Q: What does DFT-PBEsol give for the (221) surface of AuCu3-type Pd3Y?
A: The surface energy is 1.76 J/m2.

Q: What does r2SCAN+rVV10 give for the (001) surface of Zr3Ge (P42/n)?
A: The surface energy is 2.00 J/m2.

Task: estimate the r2SCAN+rVV10 result for the (001) surface of P4Se4 (P21/c).
Answer: surface energy 0.19 J/m2

Task: estimate the DFT-r2SCAN result for the (101) surface of AlLiO2 (I-42d).
Answer: surface energy 1.70 J/m2

Task: estimate the DFT-r2SCAN result for the (111) surface of CuSr2Si3 (Fmmm).
Answer: surface energy 0.91 J/m2

Q: What does DFT-r2SCAN give for the (110) surface of CdRh2Zr (Fm-3m)?
A: The surface energy is 1.74 J/m2.

Task: estimate the DFT-r2SCAN result for the (10-10) surface of Ni13Fe3 (P-6m2).
Answer: surface energy 2.32 J/m2

Task: estimate the DFT-r2SCAN result for the (100) surface of rock-salt CaO (Fm-3m).
Answer: surface energy 0.79 J/m2
In experiments on CaO (Fm-3m), the mean surface energy is 1.31 J/m² (296 K, total surface energy, heat of solution).